First-principles data

formula, space group, case, method, remark, result
Sr8Au3Si12, Cmm2, -, r2SCAN, -, density 4.83 g/cm³; energy above competing phases 20 meV/atom; cohesive energy 4.13 eV/atom; states at Fermi level 0.21 per eV per atom
hexagonal V5O4S, "P63/mmc, hexagonal", -, r2SCAN, -, volume 11 Å³ per atom
tetragonal BiOCl, P4/nmm, -, r2SCAN+rVV10, -, net magnetic moment 0.0 μB per atom
tetragonal NaLi2Ti4O8, "P-4m2, tetragonal", "wavelength: 555, thickness: 200", "r2SCAN, for the best-conducting or the mean polarisation", -, energy of the lowest plasmon for the best-conducting or the mean polarisation 2.06 eV
(10-11) rhombohedral Cr4Al surface, "R-3m, rhombohedral", -, r2SCAN, may be polar, surface energy 2.5 J/m²
(11-24) hexagonal CsBaSb surface, "P63/mmc, hexagonal", -, r2SCAN, -, surface energy 0.3 J/m²
RuAl3, I4/mmm, (103) surface, r2SCAN, -, surface energy 1.4 J/m²
ilmenite nickel titanate, -, -, r2SCAN+DMFT at 600 K with no U on the anions, -, photon energy at which an insulator's absorption reaches 5 per μm by DMFT 3.2 eV; solar absorptance of an insulator's 200 nm film by DMFT 4 %; absorption coefficient at 633 nm by DMFT 0.0 per μm; reflectance at 633 nm by DMFT 17 %; gap of the paramagnet in DMFT's optics 3.1 eV
rhombohedral ScTi3Mo3, "R-3, rhombohedral", -, r2SCAN, -, "spin polarisation of the current, negative for the minority spin 0.00 %; lowest plasma frequency of any direction 2.84 eV; highest plasma frequency of any direction 3.02 eV; resistivity times mean free path 14.9 10⁻¹⁶ Ω m²; resistivity times mean free path, along the best axis 14.4 10⁻¹⁶ Ω m²; resistivity times mean free path, along the worst axis 15.9 10⁻¹⁶ Ω m²"
(2 0 1) monoclinic ScTi3N3 surface, "Cm, monoclinic", -, r2SCAN, -, surface energy 2.1 J/m²
tetragonal Ag2GaAlTe4, "I-4, tetragonal", -, r2SCAN, -, net magnetic moment 0.0 μB per atom
tetragonal Ba2Nb2O5, "P4/mmm, tetragonal", -, r2SCAN, -, shear modulus 79 GPa; Young's modulus 198 GPa